We ran DFT (r2SCAN) on FeNi6Sb (P4/mmm) and found that its V_zz at the Fe nucleus is 0.39 ×10²¹ V/m², its iron electric field gradient (EFG) asymmetry parameter is 0.00, its V_zz at the Sb nucleus is 5.74 ×10²¹ V/m², its antimony electric field gradient (EFG) asymmetry parameter is 0.00, its magnitude of the Sb quadrupole coupling constant is 75.3 MHz and its highest Sb NQR frequency is 22.6 MHz.